Calculated properties

MnTiO3 (space group R3c) by r²SCAN+U => net magnetization μ_0M due to spin canting 1.3 mT